DFT results

According to r2SCAN+D4, As₂Si₂Te₅ in P3̄m1 has a formation energy from the elements of 0.12 eV per atom.